First-principles data

gaseous SbCl2Br⁻, doublet, anion of: bromodichloroantimony by ωB97X-D3(BJ) → shortest Sb-Cl distance (center to ligand) 2.365 Å, longest Sb-Cl distance (center to ligand) 2.563 Å, Sb-Br distance 2.750 Å, smallest Br-Sb-Cl angle 90 degrees, largest Br-Sb-Cl angle 179 degrees, Cl-Sb-Cl angle 90 degrees